DFT results

a-In–Ga–Zn–O with cation ratio In:Ga:Zn = 1:3:2, O atom (neighbours Ga at 1.87 Å (which has 4 O), Zn at 1.89 Å (3 O), In at 2.08 Å (5 O); 3.74 Å from the defect) at an O vacancy holding one H (charge -1; as H on metal; the missing O was bonded to 2 In, 1 Ga and 1 Zn; nearest metals Ga at 2.1 Å, In at 2.2 Å, Zn at 2.2 Å, In at 2.4 Å and Zn at 3.2 Å) / LAK ΔSCF on r2SCAN geometries (remark: not checked against measurements; a learned potential made the glass; it may ionize in a larger cell; metals trap two of the electrons, and in HSE06 such forms are almost never as stable as charge +1; without the cell's charged background, about 0.2 eV higher per unit of positive charge) / core-electron binding energy shift ΔCEBE of O 1s from the O mean in the defect-free film -0.38 eV
non-crystalline In-Ga oxide of metal composition In:Ga = 1:5, O atom (neighbours Ga at 1.87 Å (which has 4 O), Ga at 1.93 Å (4 O), Ga at 1.95 Å (5 O); 2.26 Å from the defect) at an O vacancy (charge 0; the missing O was bonded to 1 In and 2 Ga; nearest metals Ga at 1.6 Å, Ga at 2.1 Å, In at 2.2 Å, Ga at 3.0 Å and Ga at 3.3 Å), spectrum broadened by 1 eV, photon energies calibrated using the experimental ZnO peak / LAK with a full core hole on r2SCAN geometries (remark: not checked against measurements; a learned potential made the glass) / peak absorption cross section at the oxygen K edge (1st peak out of 3) 1.16 Mb / O K-edge XAS intensity at the top of peak 2 of 3 (as a cross section) 0.74 Mb / oxygen K-edge X-ray absorption cross section at peak 3 of 3 0.45 Mb
c-indium sesquioxide, pair made of Zn incorporated on the In sublattice and interstitial F, charge -1, spin 1/2, on the In site with 6 O at a mean 2.18 Å, about C1 symmetry, nucleus: O with 3 In at 2.11 to 2.17 Å and 1 Zn at 2.28 Å, 2.63 Å from the atom with the most spin / DD-PBE0 on HSE06 geometries / a_iso(¹⁷O) -18.7 MHz / ¹⁷O anisotropic HFCC A_aniso (A∥ = A_iso + 2A_aniso) -12.9 MHz / atomic spin population (Voronoi partitioning) 0.073 electrons
m-zirconium oxide, pair made of N incorporated on the O sublattice and Y incorporated on the Zr sublattice, charge +3, spin 1/2, on the O site with 3 Zr at a mean 2.09 Å, about C1 symmetry, nucleus: O with 1 N at 1.36 Å and 3 Zr at 2.26 to 2.41 Å, 1.36 Å from the atom with the most spin / HSE / ¹⁷O A-tensor eigenvalue of smallest magnitude 7.43 MHz / intermediate-magnitude principal value of the ¹⁷O hyperfine tensor 9.83 MHz / oxygen-17 hyperfine interaction tensor eigenvalue farthest from zero -58.4 MHz / core-polarization contribution to the ¹⁷O isotropic hyperfine coupling constant 16.1 MHz
amorphous In-Zn oxide (In:Zn = 5:1), O atom (neighbours Zn at 2.12 Å (which has 5 O), In at 2.13 Å (5 O), In at 2.14 Å (5 O), In at 2.21 Å (5 O); 2.67 Å from the defect) at interstitial H (charge -1; as H on metal; nearest metals In at 1.9 Å, In at 1.9 Å, In at 3.2 Å, In at 3.2 Å and In at 3.5 Å) / LAK on r2SCAN geometries (remark: such values missed their lab check; a learned potential made the glass; usually not the lowest form at this charge; includes a lasting rearrangement of the glass) / C_Q(¹⁷O) 2.69 MHz / η (EFG) 0.50
reaction of HF2⁻ with the SiGe oxide model cluster Ge(OH)F2-OSiH3 in water that breaks the Ge–O bond, 3 extra explicit H2O, [etchant] = 1 M, associative pathway / ωB97M-V/SMD//B3LYP-D4 (remark: this method missed its lab check) / Gibbs free energy of activation ΔG‡ at 25 °C for the greatest climb from the reactants or any previously reached minimum (whether or not on the path) 45.6 kJ mol⁻¹ / log10(k_Eyring/s⁻¹) per bond at 25 °C with 1 mol/L etchant 4.8
ZrSiO4 (I41/amd), Y on Zr's site next to a vacancy of O, charge -1, atom: Y with 7 O at 2.23 to 2.39 Å, part of the defect / r2SCAN ΔSCF (remark: such values missed their lab check, which had only other elements) / Y 3d core-level binding energy shift relative to substitutional Y on the Zr site in charge state -1 0.11 eV / initial-state Y 3d binding-energy shift with respect to the Y_Zr defect with charge -1 0.35 eV / final-state component of the Y 3d CLS (vs. Y_Zr with q = -1) -0.24 eV
titanium disilicide (Cmcm), vacancy-assisted Os migration, on the Ti site, paired with a V_Ti, axes a < c < b, rich limits from the pure elements or spontaneous vacancy formation, competing phases ignored / PBEsol on r2SCAN geometries (remark: the same calculation in r2SCAN missed its lab check; an upper bound; diffusion in real samples may be far faster) / Q with thermal equilibrium vacancies (Ti-rich limit) 7.21 eV / Q with thermal equilibrium vacancies (Si-rich limit) 5.20 eV
the aqueous cleavage of the Si-N bond of Si(OH)2-NH in the ring Si(OH)2NH(SiH2NH) (a cluster model of silicon nitride) by HF with H3O⁺, 3 further explicit waters, etchant at 1 mol/L, its parts already together, associative path / ωB97M-V/C-PCM//B3LYP-D4 (remark: this method missed its lab check) / reactant-complex free energy at 25 °C, referenced to the free reactants -19.8 kJ mol⁻¹
the aqueous oxidation of the Al-P bond of AlCl2(H2O)-PH2 (a cluster model of AlP) by H2O2, 3 further explicit waters, etchant at 1 mol/L, multistep oxidation / PBE0-D3(BJ)/SMD//B3LYP-D4 (remark: this method missed its lab check; the metal has fewer neighbors than in many solids, so may react far more easily than its film; the metal may hold too few waters; ωB97M-V's barriers on metals are below measured ones) / maximum Gibbs energy rise from the reactants or any minimum to a later transition state at 25 °C 69.2 kJ mol⁻¹ / log10(k_Eyring/s⁻¹) per bond at 25 °C with 1 mol/L etchant 0.7
ZrCl4 adsorbed on bare NiO(100), coverage 0.73 per nm², intact / r2SCAN+rVV10 (remark: no Hubbard U) / closest bonding distance of adsorbate Cl to surface Ni 2.47 Å / closest bonding distance of adsorbate Zr to surface O 1.93 Å / largest Zr-Cl bond length change upon adsorption 0.131 Å
CdF2 (111), reaction Cd* + F* + H2(g) → CdH* + HF(g) at a top Cd atom (originally bonded to 7 F), simulation cell with a 1.50 nm² cross-section parallel to the surface / ωB97M-V//r2SCAN+rVV10 (remark: not checked against measurements; a state may be metastable) / ΔE_rxn for the ligand-uptake step 1.44 eV
cubic SrTiO3 (Pm-3m) with Nb on 6.25% of the Ti sites (1.0×10²¹ cm⁻³), periodic array of neutral dopants, at the undoped r2SCAN lattice, no spin-orbit coupling / HSE06 on r2SCAN geometries (remark: not checked against measurements; forms that distort the whole host were lower) / root-mean-square matrix element for electron scattering by dopants, multiplied by the cell volume, at wavevector transfer 0.80 Å⁻¹ and 0.09 eV from the band edge 34 eV Å³
adsorbate-free Ta (110) facet, C atom (in C6H18N3Si; bonded to 3 H and N; 5.1 Å above the adsorbate-free surface's top heavy atom; one of 5 alike) of reacted SiH(NMe2)3 (split into C6H18N3Si (on Ta) and H (on Ta)), adsorbed at a surface density of 0.81 × 10¹⁴ per cm² / RPBE ΔSCF on r2SCAN+rVV10 geometries (remark: not checked against measurements; other products may be lower; the hole is probably overscreened in this small cell; a charge-transfer final state, so the main line may lie higher) / work-function-corrected C 1s BE shift (adsorbate-free surface Φ added) relative to C coordinated to 3 H and one N in tris(dimethylamino)silane (TDMAS) vapor -0.13 eV
Ge(111), with one F on each top Ge atom, etch step (*Ge)GeF3 + HCl(g) → *GeH + GeClF3(g) (HCl breaking the last Ge-Ge back bond; once the site has reacted with 2 F2), 1.25 nm² cell / r2SCAN+rVV10 (remark: not checked against measurements; a better way to the gas may need less; an adsorbed atom starts beneath the surface; other bonds change too) / desorption energy (E_des) of the gas-phase product 0.60 eV
wurtzite AlN (P63mc), Sb on N's site, charge +3, spin 3/2, about C3v symmetry, nucleus: Sb with 4 Al at 2.54 to 2.55 Å, part of the defect and with the most spin / DD-PBE0 on HSE06 geometries (remark: the ground state is unsure) / ¹²¹Sb quadrupolar coupling constant CQ 81.5 MHz / atomic spin population (Voronoi partitioning) 1.317 electrons
the second transition state in the aqueous cleavage of the Si-Ge bond of SiH2(GeH3)-GeH3 (a cluster model of SiGe) by water, 2 further explicit waters, in pure water, direct path with no adduct; at this point: 2 H transfers / ωB97M-V/SMD//B3LYP-D4 / net atomic charge of the silicon centre from intrinsic atomic orbitals 0.88 e / IAO charge on the leaving Ge -0.22 e
α-cristobalite SiO2(101) with 4.9 single silanols per nm², reaction Ta-O-H* + InMe3 → Ta-O-InMe2* + CH4 (next cycle's ligand exchange; following O-H* + TaCl5 → O-TaCl4* + HCl and then O-TaCl4* + H2O → O-TaCl3(OH)* + HCl and then O-TaCl3(OH)* + H2O → O-TaCl2(OH)2* + HCl and then O-TaCl2(OH)2* + H2O → O-TaCl(OH)3* + HCl and then O-TaCl(OH)3* + H2O → O-Ta(OH)4* + HCl; the grafted Ta is bonded to one O and one OH of the surface), 1.63 nm² cell / transition-state theory on rev-vdW-DF2//r2SCAN+rVV10 (remark: r2SCAN+rVV10 missed its lab check on barriers) / log_10 r for barrier crossing from the gas phase (r in s⁻¹ per unoccupied site, p = 1 Torr, T = 400 °C) 3.9 / log10(kf/s⁻¹) at 100 °C starting from the adsorbed pre-reaction complex 9.8 / log10(kf/s⁻¹) at 200 °C starting from the adsorbed pre-reaction complex 10.3 / log10(kf/s⁻¹) at 300 °C starting from the adsorbed pre-reaction complex 10.6 / log10(kf/s⁻¹) at 400 °C starting from the adsorbed pre-reaction complex 10.8
GaAl7N8 (Cm), Li on Al's site, an ordered alloy, on the 2a site with 4 N neighbours at a mean 1.90 Å / DD-RSH-CAM (remark: a lower state may be missing) / photoluminescence linewidth at 300 K for recombination of a conduction-band electron with the defect in charge state -1 0.65 eV
dissociation of adsorbed SiHI2 into adsorbed SiI2 and H on the Cl-covered, Si-terminated Mo3Si(110) surface (4.4 Cl nm⁻²), 1.35 nm² of surface per periodic cell / RPBE//rev-vdW-DF2 (remark: not checked against measurements; the layer rearranges into a higher form than its reference, and a lower one may exist) / surface reaction energy ΔE, each adsorbate in its own cell 0.15 eV
an N dangling bond (backed by three Ga) with added F near the interface of Al2O3 on GaN(0001), 1.3 Å into the GaN from interface 2, the N face, (000-1), of GaN against Al2O3 / HSE (remark: one site in one model; the site was built around H, so may be tight; a lower structure may be missing; the passivant doesn't stay bonded at the defect; the defect moves or rebonds away from this site; not checked against measurements) / E_bind of F (isolated-atom reference, positive = stable against loss of the atom), same charge -1 with and without the atom 2.52 eV / F binding energy Eb (free-atom reference, positive if bound, EF at GaN midgap) 2.52 eV
single quintuple layer of In2SSe2 in the α-In2Se3 type with S-In-Se-In-Se atomic sheets from the bottom, the polar form is the one with its fourfold metal below, lowest form kept from a search in a 3×1 cell, on the polar form's lattice, space group P1 / r2SCAN+rVV10 (remark: not checked against measurements; only roughly relaxed, and may have returned to the polar or another known form) / relative energy with respect to the polar structure -29.00 meV per 5-atom cell / magnitude of ΔV across it 0.10 V / thickness measured from the bottom atomic plane to the top atomic plane 6.31 Å
hexagonal lanthanum(III) oxide (P-3m1), pair made of F incorporated on the O sublattice and N incorporated on the O sublattice, 0 charge state, O sites with CN = 6 and CN = 4, Cs symmetry / RPBE at r2SCAN's lattice / ⟨d(N–La)⟩ over 4 La neighbors of the defect N 2.352 Å / ⟨d(F–La)⟩ over 6 La neighbors of the defect F 2.803 Å
bare θ-TaN(0001), Ta termination, ordered monolayer of the amine C10H6F17N (R-NH2 → RNH2*, R = 1H,1H,2H,2H-perfluorodecyl), grafting density 2.69 molecules/nm², 1 per simulation cell / optB88-vdW on rev-vdW-DF2 geometries (remark: not checked against measurements; noisy by about 0.05 eV) / bare-substrate work function 5.27 eV